DFT results

Task: estimate the transition-state theory on optB88-vdW//r²SCAN+rVV10 result for the reaction [C6H4N3]* + Ru(tmm)(CO)3 → [C6H4N3]Ru(tmm)(CO)2* + CO (Ru(tmm)(CO)3 = tricarbonyl(trimethylenemethane)ruthenium) at a full inhibitor layer of benzotriazole (bound by benzotriazole → C6H4N3* + ½ H2; 4.7 per nm²), less one molecule per cell, on pristine Cu(111) (surface cell area 1.48 nm², p = 10 Pa) (remark: not checked against measurements; with estimated vibrations).
Answer: log10 of net reaction events per site per second at 150 °C, disregarding competing reactions -20.9, log10 of net reaction events per site per second at 250 °C, disregarding competing reactions -17.1 and log10 of net reaction events per site per second at 350 °C, disregarding competing reactions -14.5

Q: What does transition-state theory on optB88-vdW//r²SCAN+rVV10 give for the reaction [C4H9S]* + HfCpCl3 → Cl* + [C4H9S]Hf(C5H5)Cl2 (HfCpCl3 = trichloro(cyclopentadienyl)hafnium) at a full inhibitor layer of butanethiol (bound by BuSH + OH* → C4H9S* + H2O; 3.3 per nm²), less one molecule per cell, on amorphous HfO₂ with 6.7 OH/nm² (surface cell area 1.19 nm², p = 10 Pa) (remark: not checked against measurements; an unconfirmed saddle; one patch of a glass that a learned potential made; with estimated vibrations)?
A: The log10 of net reaction events per site per second at 150 °C, disregarding competing reactions is -8.1, the log10 of net reaction events per site per second at 250 °C, disregarding competing reactions is -2.9 and the log10 of net reaction events per site per second at 350 °C, disregarding competing reactions is -1.2.

Q: What does transition-state theory on optB88-vdW//r²SCAN+rVV10 give for the reaction RuCpEt(CO)2 → Ru(C5H5)Et(CO)* + CO* (RuCpEt(CO)2 = dicarbonyl(cyclopentadienyl)(ethyl)ruthenium) at a full inhibitor layer of aniline (bound by aniline → C6H6N* + ½ H2; 4.5 per nm²) on bare TiN(100) surface (surface cell area 1.78 nm², p = 10 Pa) (remark: not checked against measurements; from a constrained structure, not a true saddle; the final products' energy is unknown; with estimated vibrations)?
A: The log10 of net reaction events per site per second at 150 °C, disregarding competing reactions is -40.8, the log10 of net reaction events per site per second at 250 °C, disregarding competing reactions is -33.4 and the log10 of net reaction events per site per second at 350 °C, disregarding competing reactions is -28.3.

Task: estimate the transition-state theory on HSE06-D3(BJ)//r²SCAN+rVV10 result for the reaction O-H* + CoCp(CO)2 → O-Co(CO)2* + CpH (CoCp(CO)2 = dicarbonyl(cyclopentadienyl)cobalt) at a full inhibitor layer of bis(dimethylamino)dimethylsilane (bound by SiMe2(NMe2)2 + H* → SiC4H12N* + C2H7N; 2.1 per nm²) on amorphous SiO₂ with 4.1 OH/nm² (surface cell area 1.45 nm², p = 10 Pa) (remark: not checked against measurements; one patch of a glass that a learned potential made; the slab has a lower form; with estimated vibrations).
Answer: log10 of net reaction events per site per second at 150 °C, disregarding competing reactions -22.1, log10 of net reaction events per site per second at 250 °C, disregarding competing reactions -18.0 and log10 of net reaction events per site per second at 350 °C, disregarding competing reactions -15.1

Task: estimate the transition-state theory on r²SCAN+rVV10 result for the reaction [C4H9S]* + HfCp2Cl2 → Cl* + [C4H9S]Hf(C5H5)2Cl (HfCp2Cl2 = dichlorobis(cyclopentadienyl)hafnium) at a full inhibitor layer of butanethiol (bound by BuSH → C4H9S* + ½ H2; 6.1 per nm²), less one molecule per cell, on pristine W(110) (surface cell area 1.48 nm², p = 10 Pa) (remark: not checked against measurements; from a constrained structure, not a true saddle; the final products' energy is unknown; the reference layer relaxed to a lower form; with estimated vibrations).
Answer: log10 of net reaction events per site per second at 150 °C, disregarding competing reactions -53.3, log10 of net reaction events per site per second at 250 °C, disregarding competing reactions -43.5 and log10 of net reaction events per site per second at 350 °C, disregarding competing reactions -36.8

Task: estimate the transition-state theory on optB88-vdW//r²SCAN+rVV10 result for the reaction [C5H14NSi]* + Ru(acac)3 → acac* + [C5H14NSi]Ru(acac)2* (Ru(acac)3 = tris(acetylacetonato)ruthenium) at a full inhibitor layer of (dimethylamino)trimethylsilane (bound by SiMe3(NMe2) → SiC5H14N* + ½ H2; 1.9 per nm²) on pristine Ru(0001) (surface cell area 1.57 nm², p = 10 Pa) (remark: not checked against measurements; from a constrained structure, not a true saddle; the final products' energy is unknown; with estimated vibrations).
Answer: log10 of net reaction events per site per second at 150 °C, disregarding competing reactions -36.9, log10 of net reaction events per site per second at 250 °C, disregarding competing reactions -31.2 and log10 of net reaction events per site per second at 350 °C, disregarding competing reactions -27.4

Task: estimate the transition-state theory on optB88-vdW//r²SCAN+rVV10 result for the reaction C4H7O* + H2 → C4H8O + H* at a full inhibitor layer of butanoic acid (bound by nPrCOOH → C4H7O* + O* + ½ H2; 3.9 per nm²) on pristine Mo(110) (surface cell area 1.54 nm², p = 10 Pa) (remark: r2SCAN+rVV10 missed its lab check on layers' densities and losses; the loss may only thin the layer; the top comes before the co-reactant splits; with estimated vibrations).
Answer: log10 of net reaction events per site per second at 150 °C, disregarding competing reactions -8.6, log10 of net reaction events per site per second at 250 °C, disregarding competing reactions -5.4, log10 of net reaction events per site per second at 350 °C, disregarding competing reactions -3.3 and log10 of net reaction events per site per second at 450 °C, disregarding competing reactions -1.7